DFT results

- rocksalt yttrium monosulfide: r2SCAN near-Fermi-level density of states (DOS, window half-width ≈ 0.4 eV) 0.406 states/eV per atom
- Ti2FeIr2PdAl2 [P-4m2], (001) in-plane biaxial strain of +2%: r2SCAN lowest optical phonon frequency at Γ (imaginary shown as negative) 111.9 1/cm